Calculated properties

* Sc7V9O24 (P1), (11-3) surface, on: anion: r2SCAN+U E_ads(CH3) on an anion 1.01 eV